First-principles data

Task: estimate the HSE06 result for a C atom (bonded to 3 Si at 1.78 to 1.79 Å; 1.9 Å from the defect's centre; 6.4 Å into the 4H-SiC from the interface at the Si face (0001) of 4H-SiC) at a Si vacancy (charge -2; 5.8 Å into the 4H-SiC from the interface at the Si face (0001) of 4H-SiC) in a stack of SiO2 on the polar faces of 4H-SiC (remark: one small model of the interface).
Answer: ground-state intrinsic atomic orbital charge q_IAO of C -1.19 e